First-principles data

We ran WC on a neutral Si vacancy defect (VSi) in Ba₂SiS₄ (P2₁/m, #11) (28-atom cell, from the pure elements) (remark: doubtful: it includes the strain energy of another functional's geometry) and found that its ΔE_f is 4.52 eV.
We ran DFT-r2SCAN on YLaNa₂Te₄ (P2/m, #10) and found that its volume per atom is 33.3 Å³/atom.
We ran DFT-PBEsol on an Al-for-Ge substitution (AlGe) in a sheet of GeGaSbSe (1 in 9) (remark: doubtful) and found that its work function is 4.92 eV.
When a neutral Mo vacancy defect (VMo) in MoW₃C₄ (P6̄m2, #187) (32-atom cell, from the pure elements) is calculated with rev-vdW-DF2 (remark: doubtful: it includes the strain energy of another functional's geometry), the ΔE_f is 6.21 eV.
When the (101̄0) facet of ZnCoZr (P6̄2m, #189) (11.7 Å film) is calculated with rVV10, the density of states N(E) averaged over approximately E_F ± 0.2 eV is 0.818 states/eV per atom.
When the (010) facet of Sn₂Pt (P2₁/c, #14) (6.6 Å film) is calculated with DFT-HSE06, the density of states N(E) averaged over approximately E_F ± 0.2 eV is 0.419 states/eV per atom.
We ran r2SCAN+D3(BJ) on an ultrathin sheet of GaInSTe (R3m, #160) (1 layer) and found that its formation enthalpy is -0.51 eV per atom.
When a neutral C interstitial defect (Cᵢ) in In₃Te (R3̄m, #166) (28-atom cell) is calculated with DFT-HSE06, the density of states N(E) averaged over approximately E_F ± 0.4 eV is 0.327 states/eV per atom.